| Formula | Symmetry | System | Functional | Percentage ratio of third-order to harmonic forces under classical thermal sampling | Γ$_{4ph}$ as a percentage of Γ$_{total}$ for heat-carrying phonons | Percentage contribution of tunneling to thermal conductivity |
|---|---|---|---|---|---|---|
| ordered Sn$_{0.5}$Ge$_{0.5}$O$_2$ | Cmmm, orthorhombic | absolute temperature 600 K | DFT (r2SCAN) | 17 | 7 | 3 |